First-principles data

Q: What does r2SCAN+rVV10 give for ScIn₅S₄ (Pnnm)?
A: The magnetic moment is 0.00 μB per atom.

Task: estimate the r²SCAN result for Sr3RuO5 (P4/nbm) (remark: the magnetic order is undecided).
Answer: magnetic moment 0.22 μB per atom

Task: estimate the r²SCAN result for VPd₂ (C2/c).
Answer: magnetic moment 0.00 μB per atom

Task: estimate the r²SCAN result for MgCu2Ag (Fm-3m).
Answer: magnetic moment 0.00 μB per atom

Q: What does r²SCAN give for Sc4Si (Pbcm)?
A: The magnetic moment is 0.41 μB per atom.

Q: What does r²SCAN give for FePd2Pt (P4/mmm)?
A: The magnetic moment is 1.15 μB per atom.

Task: estimate the r²SCAN result for Ba₂LuO₅ (P1̄) (remark: the magnetic order is undecided).
Answer: magnetic moment 0.00 μB per atom

Task: estimate the r²SCAN result for InTiN₂ (R3̄m).
Answer: magnetic moment 0.00 μB per atom

Q: What does r²SCAN give for Pd5Te2 (C2/m)?
A: The magnetic moment is 0.00 μB per atom.

Q: What does r²SCAN give for Ba2AlAtO6 (Fm-3m)?
A: The magnetic moment is 0.00 μB per atom.

Q: What does r2SCAN+rVV10 give for SbSiTe₄ (P3̄)?
A: The magnetic moment is 0.00 μB per atom.

Q: What does r2SCAN+rVV10 give for Ag2InSbO6 (Ibca)?
A: The magnetic moment is 0.00 μB per atom.

Task: estimate the PBEsol result for Li8LuScTi4Te13 (P3m1) (remark: the magnetic order is undecided).
Answer: magnetic moment 0.07 μB per atom

Q: What does r2SCAN+rVV10 give for Hf₃P₄ (I4̄3d)?
A: The magnetic moment is 0.00 μB per atom.

Task: estimate the r²SCAN result for MgS (F4̄3m).
Answer: magnetic moment 0.00 μB per atom

Task: estimate the optB86b-vdW result for RuS6 (P21/c).
Answer: magnetic moment 0.00 μB per atom

Task: estimate the r²SCAN result for ordered Sn₀.₅Ge₀.₂₅Si₀.₂₅ (P4/nmm).
Answer: magnetic moment 0.00 μB per atom

Task: estimate the PBEsol result for MnMoN (Pmn2₁).
Answer: magnetic moment 0.00 μB per atom

Task: estimate the PBEsol result for Ti₃OsIr (I4mm).
Answer: magnetic moment 0.00 μB per atom

Q: What does r²SCAN give for C15 NbCo2 (Fd-3m)?
A: The magnetic moment is 1.11 μB per atom.

Task: estimate the HSE06 result for SrMnFe₃O₇ (C2).
Answer: magnetic moment 0.00 μB per atom

Task: estimate the r²SCAN result for Nb₄V₃Mn₁₁ (P3̄m1).
Answer: magnetic moment 1.02 μB per atom

Q: What does r2SCAN+rVV10 give for Ag₅S₃ (I4/m)?
A: The magnetic moment is 0.00 μB per atom.

Task: estimate the r2SCAN+rVV10 result for GaSbO₃ (R3̄).
Answer: magnetic moment 0.00 μB per atom

Q: What does revTPSS give for Zr₁₂Nb₃Ni₁₅In₁₀Bi₅ (C2)?
A: The magnetic moment is 0.00 μB per atom.

Q: What does r²SCAN give for V3Co (Fm-3m)?
A: The magnetic moment is 0.20 μB per atom.

Q: What does r2SCAN+rVV10 give for TeO2 (Pnma)?
A: The magnetic moment is 0.00 μB per atom.

Task: estimate the r²SCAN result for Ca3LaFe4Sn12 (Pm-3n).
Answer: magnetic moment 0.00 μB per atom

Q: What does r2SCAN+rVV10 give for InSiPS₂ (P2)?
A: The magnetic moment is 0.00 μB per atom.

Task: estimate the r²SCAN result for BeP (F4̄3m).
Answer: magnetic moment 0.00 μB per atom

Task: estimate the r2SCAN+rVV10 result for Sn₃S₄ (C2/m).
Answer: magnetic moment 0.00 μB per atom

Task: estimate the r²SCAN result for SrCa₃Mg₂Ir₂O₁₂ (Pn3̄) (remark: the magnetic order is undecided).
Answer: magnetic moment 0.00 μB per atom